With rev-vdW-DF2 on r2SCAN+rVV10 geometries, we obtain for one H2O molecule in amorphous La2Si2O7 network (at one cell's bottleneck, in a ring of 3 La, 1 Si and 4 O atoms, centred 1.66 Å from the nearest atom of the undisturbed glass, closest contact H to O 1.40 Å) (remark: not checked against measurements; a learned potential made the glass; bonds of the glass change; for the intact gas, which may also react with the glass; a lower site may be missing) a diffusion activation energy E_D (maximum along the most favourable pathway through the glass, measured from the most stable site) of 1.66 eV.